DFT results

compound & space group & method & result \\
\hline
Ba2SrSeO6 & Fm-3m, cubic & HSE06 & atomic volume 14.6 Å3/atom \\
Sc2RuNi & Fm-3m, cubic & PET-OMAD-S (machine-learned potential) & bulk modulus B 128 GPa \\
CrNiO3 & R-3, rhombohedral & CHGNet 0.3.0 (machine-learned potential) & frequency of the lowest Γ-point optical mode (negative values denote imaginary frequencies) 154.0 cm⁻¹ \\
CsKClI & R3m, rhombohedral & r2SCAN & ε(0) 5.3 \\